orthorhombic Ru2CoPtAl4 (Cmmm), neutral Al-on-Ru antisite (AlRu), relative to the pure elements, supercell of 32 atoms by PBEsol -> energy of formation 1.23 eV
CsCaMnCl6 (C2), neutral Cu interstitial, 27-atom cell, from the pure elements by r²SCAN+rVV10 (remark: doubtful: it includes the strain energy of another functional's geometry) -> energy of formation -0.80 eV
monoclinic Ga8Te3Se3S2 (Cm), neutral vacant S site (VS) (site 1 of 2), relative to the pure elements, supercell of 32 atoms by rVV10 -> energy of formation 2.89 eV
rhombohedral Ba6PtAu2P (R3), neutral vacant Au site (VAu) (site 2 of 2), relative to the pure elements, supercell of 40 atoms by HSE06 (remark: doubtful: it includes the strain energy of another functional's geometry) -> energy of formation 1.06 eV
trigonal W2SSe2Te (P3m1), neutral Se-on-W antisite (SeW) (next to 3 S and 3 Se), relative to the pure elements, supercell of 24 atoms by HSE06+D3(BJ) (remark: doubtful: it includes the strain energy of another functional's geometry) -> energy of formation 5.03 eV
orthorhombic Y3Ru2Al9 (Immm), neutral vacant Y site (VY) (17-fold site), relative to the pure elements, supercell of 42 atoms by PET-OMat-S (machine-learned potential) -> energy of formation 3.83 eV
orthorhombic WPt2Ge3 (Pmc21), neutral Pt-on-Ge antisite (PtGe) (next to 2 Pt and 4 W), relative to the pure elements, supercell of 24 atoms by r²SCAN -> energy of formation 1.42 eV
VRu2Zn (Fm-3m), neutral Zn-on-V antisite, 32-atom cell, from the pure elements by HSE06 (remark: doubtful: it includes the strain energy of another functional's geometry) -> energy of formation 1.93 eV
Ti4CrCN4 (C2/m), neutral N vacancy (next to 2 Cr and 4 Ti), 30-atom cell, from the pure elements by HSE06 (remark: not the ground state; doubtful: it includes the strain energy of another functional's geometry) -> energy of formation 2.57 eV
tetragonal Nb2Pd9Sb (P4/mmm), neutral C interstitial defect (C_i), relative to the pure elements, supercell of 24 atoms by MACE-MPA-0 (machine-learned potential) -> energy of formation 1.40 eV
SrMg5Zn2 (Immm), neutral Mg vacancy (10-fold site), 24-atom cell, from the pure elements by AM05 (remark: doubtful: it includes the strain energy of another functional's geometry) -> energy of formation 1.07 eV
tetragonal Sc4AgZn5 (P4/mmm), neutral H interstitial defect (H_i), relative to the pure elements, supercell of 40 atoms by PBEsol -> energy of formation -0.32 eV
monoclinic MgHf4S8 (C2/m), neutral vacant Hf site (VHf) (site 2 of 2), relative to the pure elements, supercell of 26 atoms by r²SCAN+SOC -> energy of formation 3.05 eV
tetragonal CsRbNa2S2 (P4mm), neutral vacant S site (VS) (site 1 of 2), relative to the pure elements, supercell of 48 atoms by optB88-vdW (remark: doubtful: it includes the strain energy of another functional's geometry) -> energy of formation 4.59 eV
monoclinic Zr3TiMoC5 (Cm), neutral Mo-on-Zr antisite (MoZr) (site 1 of 3), relative to the pure elements, supercell of 30 atoms by MS-PBEl (remark: doubtful: it includes the strain energy of another functional's geometry) -> energy of formation 2.13 eV
cubic Ir7In (Fm-3m), neutral vacant Ir site (VIr) (next to 12 Ir), 32-atom cell, Ir-rich growth conditions by PET-OMAD-S (machine-learned potential) -> energy of formation 2.96 eV